Computed values

r2SCAN gives La6Ti5TcSb5AsO36 (C2, no. 5) a bulk modulus of 145 GPa. r2SCAN predicts that MnFe3N4 (R3m, no. 160) has a net magnetization of 0.00 Bohr magnetons per atom. r2SCAN+rVV10 predicts that MgZnO2 (Pmc2_1, no. 26) has a m*_DOS,e of 0.30 mₑ, a hole density-of-states effective mass of 5.89 mₑ, a minimum energy separation to the next conduction band for states near the CBM of 4.00 eV, an electron effective mass in the lightest direction of 0.30 mₑ, an effective electron mass m_n* in the direction of largest mass of 0.32 mₑ and a splitting between the spin-up and spin-down conduction band minima of 0.00 eV. r2SCAN predicts that La2SnSe (R-3m, no. 166) has a modulus of rigidity (G) of 27 GPa and a modulus of elasticity in tension of 70 GPa.